PET-OMAD-S (machine-learned potential) run on Ba2SrWO6 [C2/m], (010) surface, 12.0 Å film finished: E_surf = 0.86 J m⁻²
HSE12s run on rhombohedral NiB₄ [R-3m, no. 166], (11-20)-oriented surface, 7.2 Å film (remark: doubtful: it includes the strain energy of another functional's geometry) finished: E_surf = 2.60 J m⁻²
HSE06 run on hexagonal ZrIrAs [P-62m, no. 189], (10-10)-oriented surface, 5.7 Å film (remark: doubtful: it includes the strain energy of another functional's geometry) finished: E_surf = 1.92 J m⁻²
HSE06 run on monoclinic IrCo₅ [Cm, no. 8], (010)-oriented surface, 5.1 Å film (remark: doubtful: it includes the strain energy of another functional's geometry) finished: E_surf = 1.89 J m⁻²
r²SCAN run on tetragonal BaScP [P4/nmm, no. 129], (100)-oriented surface, 10.5 Å film finished: E_surf = 0.81 J m⁻²
PBEsol run on tetragonal Ca₂RhN₂ [I4/mmm, no. 139], (001)-oriented surface, 6.1 Å film finished: E_surf = 0.88 J m⁻²
rigid-ion Morse (force field) run on orthorhombic Li₂ZrO₃ [Cmmm, no. 65], (010)-oriented surface, 19.0 Å film finished: E_surf = 0.73 J m⁻²
HISS run on orthorhombic KO [Cmce, no. 64], (110)-oriented surface, 9.6 Å film (remark: doubtful: it includes the strain energy of another functional's geometry) finished: E_surf = 0.37 J m⁻²
r²SCAN run on tetragonal ordered GaP₀.₈As₀.₂ [I-4m2, no. 119], (100)-oriented surface, 7.8 Å film finished: E_surf = 0.86 J m⁻²
PBEsol run on HfNb2P [Cmcm], (010) surface, 14.7 Å film finished: E_surf = 2.49 J m⁻²
r²SCAN run on tetragonal Mg₅AgSn₄ [P4/mmm, no. 123], (110)-oriented surface, 9.4 Å film finished: E_surf = 0.53 J m⁻²
HISS run on rhombohedral CaAgF₃ [R3c, no. 161], (11-20)-oriented surface, 11.9 Å film (remark: doubtful: it includes the strain energy of another functional's geometry) finished: E_surf = 0.48 J m⁻²
EAM (force field) run on hexagonal Co₃Ag [P-6m2, no. 187], (11-20)-oriented surface, 5.2 Å film finished: E_surf = 1.65 J m⁻²
PET-MAD-S 1.6 (machine-learned potential) run on Cd3ZnS3Te [Cm], (010) surface, 10.3 Å film finished: E_surf = 0.26 J m⁻²
LDA run on ScPtIn2 [I4/mmm], (100) surface, 6.7 Å film (remark: doubtful: it includes the strain energy of another functional's geometry) finished: E_surf = 1.25 J m⁻²
PBEsol run on Y8IrZn2 [C2/m], (110) surface, 9.6 Å film finished: E_surf = 1.11 J m⁻²
r2SCAN+D3(BJ)-ATM run on Ti2SnO6 [P-31m], (11-20) surface, 10.0 Å film finished: E_surf = 1.40 J m⁻²
HSE06 run on tetragonal Cs₂NbSeCl₅ [I4mm, no. 107], (100)-oriented surface, 3.6 Å film finished: E_surf = 0.10 J m⁻²
PBEsol run on Nb5Mo4Cu [P4/mmm], (110) surface, 9.1 Å film finished: E_surf = 2.69 J m⁻²
BEEF-vdW run on Zr2AuAg [P4mm], (110) surface, 7.4 Å film (remark: doubtful: it includes the strain energy of another functional's geometry) finished: E_surf = 1.51 J m⁻²
PBEsol+SOC run on hexagonal TaFeB [P-62m, no. 189], (10-10)-oriented surface, 5.1 Å film finished: E_surf = 4.05 J m⁻²
LDA run on orthorhombic K₅H₄F [Immm, no. 71], (100)-oriented surface, 7.8 Å film (remark: doubtful: it includes the strain energy of another functional's geometry) finished: E_surf = 0.38 J m⁻²
PBEsol run on tetragonal Rh₄Pt₅Zn [P4/mmm, no. 123], (110)-oriented surface, 7.7 Å film finished: E_surf = 2.39 J m⁻²
MS-B86bl run on Y₂C electride [R-3m, no. 166], (10-11)-oriented surface, 12.2 Å film (remark: doubtful: it includes the strain energy of another functional's geometry) finished: E_surf = 1.16 J m⁻²